Computed values

Mo2C (space group Pbcn), interstitial S, another low site, S takes a site of C and pushes that atom out, S next to 6 Mo and 1 C, host C displaced off the lattice sites, 0.47 Å from the nearest ideal C site by RPBE on rescaled r²SCAN geometries (remark: not checked against measurements; the lowest interstitial has a host atom off its site, which may take a high barrier to reach) -> energy above the r2SCAN most stable configuration, 6-fold Mo-coordinated S with host C shifted from its lattice positions, ZPE not included 0.01 eV
MoSi2 (space group I4/mmm, tetragonal), P interstitial (P_i), alternative low-energy site, P coordinated by 4 Si and 3 Mo, 0.73 Å from the nearest ideal Si position, with host Si displaced off-lattice by r2SCAN meta-GGA (remark: not checked against measurements) -> relative energy E_rel with respect to the site most favoured by r2SCAN (P with 4 Si and 4 Mo neighbours, no zero-point correction) 0.03 eV